* a free-standing (001) film of 6 cation layers cut from anatase (I41/amd) TiO2, 2×2 cell, with 8 H2O taken up on each face per 57 Å² cell: r²SCAN+rVV10 (remark: not checked against measurements) in-plane surface stress τ in the direction of the 7.55 Å cell vector (positive in tension) 1.67 N/m, in-plane surface stress normal to the 7.55 Å lattice vector (positive = tensile) -0.51 N/m, magnitude of the surface shear stress along the 7.55 Å cell edge 0.00 N/m